{"formula": "TiO2 (rutile)", "case": "(001) film strained 25% of the way to the lattice of RhO2, space group P42/mnm", "xc": "DD-PBE0 on r²SCAN+rVV10 geometries", "remark": "not checked against measurements", "theoretical electronic band gap [eV]": 3.00}
{"formula": "(3-aminopropyl)triethoxysilane adsorbed on bare Cu(111)", "case": "coverage 0.67 per nm², intact", "xc": "r²SCAN+rVV10", "substrate deformation energy E_def,sub [eV]": 0.10, "adsorbate distortion energy [eV]": 0.12, "interaction energy of the deformed adsorbate and surface [eV]": -2.07, "ΔEc,nl on adsorption (nonlocal dispersion term) [eV]": -0.85}
{"formula": "polar orthorhombic (Pca21) Hf0.5Zr0.5O2 with Sc on 3.12% of the cation sites and Ta on 3.12% of the cation sites", "case": "stress-free, one quasi-random Hf15Zr15ScTaO64 cell, single domain, axis 1 the long one and 3 along the polarization as counted from fluorite", "xc": "DFT (PBEsol)", "remark": "not checked against measurements", "e33 piezoelectric coefficient [C m⁻²]": -1.43, "e31 piezoelectric coefficient [C m⁻²]": -1.63, "e32 piezoelectric coefficient [C m⁻²]": -1.59, "e15 piezoelectric coefficient [C m⁻²]": -0.26, "e24 piezoelectric coefficient [C m⁻²]": 0.72}
{"formula": "the reaction TiCl2* → TiCl* + Cl* on Al-terminated Al3Ti(110)", "xc": "harmonic transition-state theory on r²SCAN+rVV10//rev-vdW-DF2", "remark": "the same calculation in rev-vdW-DF2 missed its lab check on barriers", "200 °C forward rate constant, log10(k/s⁻¹)": 4.5, "300 °C forward rate constant, log10(k/s⁻¹)": 6.0, "400 °C forward rate constant, log10(k/s⁻¹)": 7.0, "log10 of the site-normalized backward rate constant in s⁻¹ at unit coverages, 300 °C": 10.7}
{"formula": "alpha-aluminum(III) oxide", "case": "interstitial oxygen (O(i)), net spin 1 μB at charge -1 and 0 μB at charge -2", "xc": "r2SCAN meta-GGA", "remark": "one charge is never the lowest (negative U); this method missed its lab check", "ε(−1/−2) − Ev [eV]": 3.14, "Ec − ε(−1/−2) [eV]": 4.01}
{"formula": "amorphous HfO2 surface with an OH density of 6.7 nm⁻²", "case": "reaction Hf(NMe2)4 → HfC8H24N4(H)* (in which the surface's O-H bond parts, with what it took from the surface in brackets; Hf(NMe2)4 = tetrakis(dimethylamido)hafnium) at a full inhibitor layer of hexamethyldisilazane (bound by SiMe3(NHSiMe3) + H* → SiC3H9* + SiC3H11N; 2.5 per nm²), 1.19 nm² cell", "xc": "r²SCAN+rVV10", "remark": "not checked against measurements; one patch of a glass that a learned potential made", "transition-state level, with the zero of energy at the separated reactants [eV]": -0.47, "activation energy from the adsorbed state [eV]": 0.35, "TS energy on the inhibited surface relative to that on the uninhibited surface, each at its best site [eV]": 1.98}
{"formula": "the gas-phase dissociative ionization e⁻ + GeH3(iBu) → GeH2(iBu) + H⁺ + 2 e⁻", "xc": "r²SCAN-D4//ωB97X-D3(BJ)", "remark": "not checked against measurements", "thermochemical onset at 0 K [eV]": 17.06}
{"formula": "gaseous CoOF⁺", "case": "quartet, cation of: fluorooxocobalt", "xc": "ωB97X-D3(BJ)", "remark": "a ground state's spin is unsure", "Co Hirshfeld charge [e]": 1.08, "O Hirshfeld charge [e]": 0.03, "F Hirshfeld charge [e]": -0.11, "unpaired spin population on cobalt from Hirshfeld analysis": 2.99, "unpaired spin population on oxygen from Hirshfeld analysis": -0.34, "unpaired spin population on fluorine from Hirshfeld analysis": 0.35}
{"formula": "aluminum cluster (n = 5) on a bare InP(110) substrate", "case": "lowest flat-lying form", "xc": "r²SCAN+rVV10", "remark": "may include a change of the surface itself; the flat form isn't level", "minimum Al–Al distance within the cluster [Å]": 2.55, "distance to the nearest surface P atom [Å]": 2.40, "net spin magnetization of the cluster by Hirshfeld partitioning [μ_B]": 0.3, "E_adh, frozen free-cluster reference (positive = bound) [eV]": 8.50}
{"formula": "gaseous MoCpH(CO)", "case": "name: carbonyl(cyclopentadienyl)hydridomolybdenum", "xc": "ωB97M-V//ωB97X-D3(BJ)", "remark": "a ground state's spin is unsure", "ΔE_relax (anion, neutral geometry → anion geometry) [eV]": -0.31}
{"formula": "HCHO on clean Ru(0001)", "case": "coverage 0.99 per nm², intact", "xc": "r²SCAN+rVV10", "remark": "this method missed its lab check", "adsorption energy (negative if bound) [eV]": -1.59}
{"formula": "gas-phase dissociative ionization e⁻ + ZnH(vinyl) → ZnH⁺ + C2H3 + 2 e⁻", "xc": "r²SCAN-D4//ωB97X-D3(BJ)", "remark": "not checked against measurements", "thermochemical onset at 0 K [eV]": 11.32}
{"formula": "single Rh adatom at an Cu-substituted B-type step of Rh(111), with every second edge atom replaced by Cu", "xc": "transition-state theory on r²SCAN+rVV10 with PBEsol's prefactor", "remark": "this method missed its lab check on barriers; the adatom is metastable, as it's lower once it enters or rearranges the surface; the slab's magnetism may be an artefact; the added element's arrangement is assumed", "hop-over (roll-over) step-descent rate per path at 25 °C [s⁻¹]": 0.00022, "hop-over (roll-over) step-descent rate per path at 100 °C [s⁻¹]": 0.35, "hop-over (roll-over) step-descent rate per path at 250 °C [s⁻¹]": 1600, "hop-over (roll-over) step-descent rate per path at 400 °C [s⁻¹]": 170000}
{"formula": "superlattice intrinsic stacking fault on (1 1 1) with displacement vector 1/3[-1 -1 2] in L12 Al3Li", "xc": "LAK + Landauer transport", "remark": "the same calculation in r2SCAN missed its lab check on pure metals' clean boundaries", "RA [fΩ m²]": 0.361, "electron reflection coefficient R (mean) [%]": 24.1, "Landauer–Büttiker conductance per unit area [×10¹⁵ S/m²]": 0.6675}
{"formula": "polar orthorhombic (Pca21) Hf0.5Zr0.5O2 with Sc on 6.25% of the cation sites and F on 3.12% of the anion sites", "case": "stress-free, one quasi-random Hf15Zr15Sc2O62F2 cell, single domain, axis 1 the long one and 3 along the polarization as counted from fluorite", "xc": "r²SCAN+rVV10", "remark": "not checked against measurements", "stiffness coefficient C44 [GPa]": 91, "stiffness coefficient C55 [GPa]": 92, "stiffness coefficient C66 [GPa]": 129}
{"formula": "bare W(110) surface", "case": "reaction C2H3O2* + NH3 → AcOH + NH2* at a full inhibitor layer of acetic acid (bound by AcOH → C2H3O2* + ½ H2; 7.4 per nm²), 1.48 nm² cell, gas at 10 Pa", "xc": "transition-state theory on rev-vdW-DF2//r²SCAN+rVV10", "remark": "r2SCAN+rVV10 missed its lab check on layers' densities and losses", "Arrhenius Ea of the reaction from the adsorbed state at 250 °C [eV]": 1.64, "log10 of the rate constant from the adsorbed state in s⁻¹ at 250 °C": -5.9, "log10 of the backward rate constant (s⁻¹) at 250 °C": 9.4, "log10 of the reaction probability at 250 °C": -18.9}
{"formula": "gas-phase ligand exchange between SiCl(CH3)3 and AlH3 to form SiH(CH3)3 and AlH2Cl", "xc": "ωB97X-D3(BJ)", "distance between the newly bonded Si and H atoms in the first product [Å]": 1.49, "Mayer's bond order for the new silicon-hydrogen bond in the first-listed product": 0.94, "net atomic charge of Si in the first product by Hirshfeld partitioning [e]": 0.36, "newly formed Al–Cl bond distance in product 2 [Å]": 2.10, "Mayer bond order (MBO) of the newly formed Al–Cl bond in the second product": 1.18, "Hirshfeld charge at the Al center of the second product [e]": 0.52}
{"formula": "polar-face SiO2/4H-SiC interface model 4", "case": "C atom (bonded to 1 C at 1.57 Å and 3 Si at 1.94 to 1.95 Å; 1.7 Å from the defect's centre; 3.2 Å into the 4H-SiC from the interface at the C face (000-1) of 4H-SiC) at a Si vacancy (charge +1; spin moment 1 μB; 3.9 Å into the 4H-SiC from the interface at the C face (000-1) of 4H-SiC) in a stack", "xc": "PBEsol ΔSCF on HSE06 geometries", "remark": "atoms' shifts narrowly missed their lab check; one small model of the interface; atoms move off their sites", "C 1s initial-state shift with respect to the average binding energy in the interior of the 4H-SiC without the defect [eV]": 1.23, "C 1s CLS, final-state part (ref. mean line inside defect-free 4H-SiC) [eV]": -0.07}
{"formula": "cubic iridium (Ir)", "sg": "No. 225", "case": "freestanding [100]-oriented nanowire, 1.23 nm in diameter,, 32 atoms per repeat", "xc": "r2SCAN meta-GGA", "remark": "not checked against measurements", "per-atom excess energy E_exc vs. bulk (0 K) [eV atom⁻¹]": 0.984, "(E − E_bulk)/A at 0 K (A the nominal surface area) [J m-2]": 3.39}
{"formula": "gaseous ZrCl2(NEtMe)⁻", "case": "singlet, anion of: dichloro(ethylmethylamido)zirconium", "xc": "PBE0-D3(BJ)//ωB97X-D3(BJ)", "triplet energy relative to the singlet (without ZPE) [eV]": 0.03}
{"formula": "reaction Mo(N(CH3)2)2* + O* → Mo(CH3NCH2)(N(CH3)2)* + OH* on Mo(111)", "xc": "harmonic transition-state theory on optB88-vdW//rev-vdW-DF2", "remark": "the same calculation in rev-vdW-DF2 missed its lab check on barriers", "log10(kf/s⁻¹) at 200 °C, per site at unit coverages": 4.2, "log10(kf/s⁻¹) at 300 °C, per site at unit coverages": 5.7, "log10(kf/s⁻¹) at 400 °C, per site at unit coverages": 6.7, "log10 of the site-normalized backward rate constant in s⁻¹ at unit coverages, 300 °C": 9.6}
{"formula": "β-Si3N4(0001) with 6.0 surface NH2 and 6.0 surface NH species per square nanometre", "case": "reaction Hf-N-H* + TaCl5 → Hf-N-TaCl4* + HCl (next cycle's ligand exchange; following N-H* + HfCl4 → N-HfCl3* + HCl and then N-HfCl3* + NH3 → N-HfCl2(NH2)* + HCl and then N-HfCl2(NH2)* + NH3 → N-HfCl(NH2)2* + HCl and then N-HfCl(NH2)2* + NH3 → N-Hf(NH2)3* + HCl; the grafted Hf is bonded to one N and two NH2 of the surface), 1.50 nm² cell", "xc": "ωB97M-V//r²SCAN+rVV10", "remark": "not checked against measurements; other bonds change too", "energy of adsorption before reaction, with negative values for bound states [eV]": -2.82}
{"formula": "amorphous SiO2 with 4.1 OH per nm²", "case": "(benzene)(1,3-cyclohexadiene)ruthenium adsorbed on a full inhibitor layer of (dimethylamino)trimethylsilane (bound by SiMe3(NMe2) + H* → SiC3H9* + C2H7N; 2.8 per nm²), less one molecule per cell,, 1.45 nm² cell, gas at 10 Pa", "xc": "transition-state theory on r²SCAN+rVV10", "remark": "not checked against measurements; one patch of a glass that a learned potential made; the slab has a lower form; with estimated vibrations", "log10(equilibrium coverage) of the molecularly adsorbed species at 250 °C, as a fraction of sites and with reactions neglected": -8.0}
{"formula": "non-crystalline In-Zn oxide of metal composition In:Zn = 1:1", "case": "In atom (bonded to 6 O; 2.67 Å from the defect) at interstitial H (charge -1; as a hydroxyl; nearest metals In at 2.3 Å, In at 2.7 Å, Zn at 2.8 Å, In at 2.8 Å and Zn at 3.0 Å)", "xc": "r2SCAN meta-GGA", "remark": "not checked against measurements; a learned potential made the glass; it may ionize in a larger cell; metals trap two of the electrons, and in HSE06 such forms are almost never as stable as charge +1; includes a lasting rearrangement of the glass; without the cell's charged background, about 0.2 eV higher per unit of positive charge; with the core hole its sign may differ", "In 1s XPS binding energy shift (initial-state approximation) referenced to the mean of all In sites in the defect-free film [eV]": 0.18, "defect-induced initial-state shift in the In 1s binding energy of the same atom [eV]": 0.07}